Simulation summary

According to optB88-vdW//r2SCAN+rVV10, the reaction Ge-H* + SiH2Cl2 → Ge-SiH2Cl* + HCl on Si0.5Ge0.5(100)-2×1 surface with one hydrogen atom bonded to each end of every dimer (in-plane cell area 1.22 nm²) (remark: r2SCAN+rVV10 missed its lab check on barriers; one random arrangement of the alloy) has an activation barrier (from the adsorbed state) of 1.59 eV and a transition-state energy (relative to the separated reactants) of 1.20 eV.

At the optB88-vdW//r2SCAN+rVV10 level, the reaction O-H* + Hf(MeCp)2Me(OMe) → O-Hf(MeCp)2Me* + MeOH (Hf(MeCp)2Me(OMe) = methoxo(methyl)bis(methylcyclopentadienyl)hafnium) on methylated amorphous SiO2 with 2.8 Si-CH3/nm² and 1.4 OH/nm² (model of SiOCH) (in-plane cell area 1.45 nm²) (remark: r2SCAN+rVV10 missed its lab check on barriers; one patch of a glass that a learned potential made; the slab may have a lower form) shows an activation barrier (from the adsorbed state) of 0.53 eV and a transition-state energy (relative to the separated reactants) of -0.79 eV.

According to rev-vdW-DF2//r2SCAN+rVV10, the reaction O-H* + Hf(NEtMe)4 → O-Hf(NEtMe)3* + HNEtMe (first ligand exchange) on hydroxylated monoclinic ZrO2(-111), with 2.3 terminal OH, 2.3 bridging OH and 2.3 H2O per nm² (in-plane supercell area 1.33 nm²) (remark: r2SCAN+rVV10 missed its lab check on barriers; a higher saddle may lie on the way; the saddle covers only a later part of the step) has an activation barrier (from the start of the path) of 0.16 eV, a transition-state energy (relative to the separated reactants) of -1.24 eV, a reverse barrier (from the adsorbed products) of 0.59 eV and an overall barrier (largest rise from any state to a later one, desorption included) of 0.39 eV.

According to HSE06-D3(BJ)//r2SCAN+rVV10, the reaction Si-H* + PCl3 → Si-PCl2* + HCl on Si(110), with one H on each top Si atom (1.25 nm² cell) (remark: r2SCAN+rVV10 missed its lab check on barriers) has an activation barrier (from the adsorbed state) of 2.16 eV and a transition-state energy (relative to the separated reactants) of 1.75 eV.

According to rev-vdW-DF2//r2SCAN+rVV10, the reaction Ru(dmbd)(CO)2* + H2 → Ru(dmbd)(CO)(H2)* + CO (with the co-reactant's H-H bond parted) on amorphous Al2O3 with 7.2 OH per nm², carrying the product of Ru(dmbd)(CO)3 → Ru(dmbd)(CO)2* + CO (1.11 nm² cell) (remark: not checked against measurements; one patch of a glass that a learned potential made; the slab has a lower form) has an activation barrier (from the adsorbed state) of 1.72 eV, a transition-state energy (relative to the separated reactants) of 1.62 eV, a reaction energy (from the separated reactants to the adsorbed products) of 1.10 eV, a reaction energy (from the separated reactants to the separated products) of 1.40 eV and a desorption energy of the gaseous product of 0.30 eV.

According to rev-vdW-DF2//r2SCAN+rVV10, the reaction AsH3(g) → AsH2* + H* (dissociative adsorption) at the two atoms of one dimer (bare Ge and bare Ge) on clean Ge(001)-2×1 with −3.0% in-plane biaxial strain (in-plane supercell area 2.41 nm²) (remark: r2SCAN+rVV10 missed its lab check on barriers) has an activation barrier (from the adsorbed state) of 0.78 eV, a transition-state energy (relative to the separated reactants) of 0.16 eV and a reverse barrier of 1.51 eV.

According to r2SCAN+rVV10, the reaction C2H5S2* → C2H4S + S* + H* at a full inhibitor layer of 1,2-ethanedithiol (bound by ethanedithiol + NH2* → C2H5S2* + NH3; 3.4 per nm²) on amorphous Si3N4 with 4.3 NH2 and 4.3 NH per nm² (1.16 nm² cell) (remark: this method missed its lab check on layers' densities and losses; its edge-sharing tetrahedra may be unusually reactive; one patch of a glass that a learned potential made; other bonds change too; the reference surface relaxed to a lower form; the slab has a lower form) has an activation barrier of 2.20 eV, a reaction energy (to the adsorbed products) of 0.96 eV, a reaction energy (to the separated products) of 1.54 eV and a desorption energy of the gaseous product of 0.58 eV.

At the RPBE//r2SCAN+rVV10 level, the reaction SiMe3(NMe2) → SiC4H12N* + CH3* (SiMe3(NMe2) = (dimethylamino)trimethylsilane) on bare WC(0001), ending in W (in-plane cell area 0.88 nm²) (remark: r2SCAN+rVV10 missed its lab check on barriers; a lower, reacted state exists) shows an activation barrier (from the adsorbed state) of 0.95 eV.

According to RPBE//r2SCAN+rVV10, the reaction OctSH → C8H17S* + H* (by S-H scission, with the H going to the surface's N; OctSH = 1-octanethiol) on TiN (100), bare (in-plane cell area 1.78 nm²) (remark: r2SCAN+rVV10 missed its lab check on barriers) has an activation barrier (from the adsorbed state) of 0.35 eV and a transition-state energy (relative to the separated reactants) of 0.82 eV.

At the RPBE//r2SCAN+rVV10 level, the reaction O-H* + AlMe2(OiPr) → O-AlMe(OiPr)* + CH4 (first ligand exchange) on hydroxylated monoclinic HfO2(001), with 7.6 bridging OH per nm² (1.06 nm² cell) (remark: r2SCAN+rVV10 missed its lab check on barriers) shows an activation barrier (from the adsorbed state) of 0.60 eV, a transition-state energy (relative to the separated reactants) of -0.13 eV and a reverse barrier (from the adsorbed products) of 1.14 eV.